DFT results

r2SCAN+D3(BJ) run on cubic Cs₂AgBiBr₆, at 1.5 GPa finished: hole mass (harmonic mean over directions) = 0.341 m_e
r2SCAN run on In2O3 (space group C2/m), at 10 GPa finished: hole mass (harmonic mean over directions) = 1.199 m_e
PBEsol run on Ir1 Nb1 O6 Pb2 (space group Fm-3m) (remark: doubtful) finished: hole mass (harmonic mean over directions) = 1.525 m_e
rVV10 run on CO2 (space group Pbcn), -2.25% biaxial strain in the (100) plane, other dimensions held finished: hole mass (harmonic mean over directions) = 2.744 m_e, energy relative to the unstrained cell = 1.139 meV/atom, mean in-plane stress, positive in tension = -0.618 GPa
PBEsol run on Ge1 O8 Si2 Zr1 (space group I-42m) (remark: doubtful) finished: hole mass (harmonic mean over directions) = 1.580 m_e
TASK run on Li4ZrS4 (space group I-42m) finished: hole mass (harmonic mean over directions) = 1.717 m_e
optB88-vdW run on wurtzite CdSe, -1.2% strain applied along the [1-100] axis finished: hole mass (harmonic mean over directions) = 0.150 m_e, energy relative to the unstrained cell = 0.488 meV/atom, uniaxial stress, positive in tension = -0.419 GPa [experiment: unstrained CdSe (P63mc): hole mass 0.6 m_e (density-of-states)]
r2SCAN run on Ba4 Bi2 S1 (space group I4/mmm), at 1.5 GPa finished: hole mass (harmonic mean over directions) = 0.549 m_e
r2SCAN+rVV10 run on Fe2As2TeSe (space group P-1) (remark: doubtful) finished: hole mass (harmonic mean over directions) = 1.226 m_e
optB88-vdW run on HfPtS2Se2 (space group Cm) (remark: doubtful) finished: hole mass (harmonic mean over directions) = 1.401 m_e
PBEsol run on Ag3 Cs2 K1 O6 (space group C2/m) (remark: doubtful) finished: hole mass (harmonic mean over directions) = 1.915 m_e
WC run on Cs1 Na2 Nb1 O4 (space group I-42m) (remark: doubtful) finished: hole mass (harmonic mean over directions) = 2.364 m_e
PBEsol run on Sc2S3 (space group Fddd), -0.8% uniaxial strain along [001] finished: hole mass (harmonic mean over directions) = 0.399 m_e, energy relative to the unstrained cell = 0.449 meV/atom, uniaxial stress, positive in tension = -0.879 GPa
TASK run on Be3 Mg1 Se4 (space group P-43m), (001)-plane biaxial strain: +3%, cell clamped out of plane finished: hole mass (harmonic mean over directions) = 0.569 m_e
r2SCAN+D3(BJ) run on In2 Se5 (space group Cc), -1% strain applied along the [100] axis finished: hole mass (harmonic mean over directions) = 1.171 m_e, energy relative to the unstrained cell = 0.463 meV/atom, uniaxial stress, positive in tension = -0.507 GPa
r2SCAN run on Ge1 Li2 Ra1 Se4 (space group I-42m), -2.4% strain applied along the [100] axis finished: hole mass (harmonic mean over directions) = 0.897 m_e, energy relative to the unstrained cell = 1.974 meV/atom, uniaxial stress, positive in tension = -1.050 GPa
LDA run on C₁₀H₄N₂S₂ (space group P-1), (010)-plane biaxial strain: +1%, cell clamped out of plane (remark: doubtful) finished: hole mass (harmonic mean over directions) = 2.358 m_e
LDA run on C2 N2 S2 Se1 (space group Pnma), at 1 GPa finished: hole mass (harmonic mean over directions) = 2.030 m_e
optB88-vdW run on Br2 Cl4 Cs1 Rb1 (space group R-3m) (remark: doubtful) finished: hole mass (harmonic mean over directions) = 2.550 m_e
PBEsol+U run on Mg1 O6 Sr2 U1 (space group Fm-3m) finished: hole mass (harmonic mean over directions) = 3.278 m_e, shear modulus (Hill average) = 57.17 GPa, Young's modulus (Hill average) = 148.1 GPa, elastic constant C11 = 202.2 GPa, elastic constant C12 = 79.20 GPa
PBEsol run on vacancy-ordered double perovskite Rb2SeBr6 (space group Fm-3m), +2.4% uniaxial strain along [111], other dimensions held (remark: doubtful) finished: hole mass (harmonic mean over directions) = 1.033 m_e
TASK run on Be1 Cd3 S1 Te3 (space group R3m) finished: hole mass (harmonic mean over directions) = 0.559 m_e
LDA run on Se1 Sn2 Te1, ultrathin sheet finished: hole mass (harmonic mean over directions) = 0.072 m_e
PBEsol run on Al1 B2 Ga2 N5 (space group R3m) finished: hole mass (harmonic mean over directions) = 0.778 m_e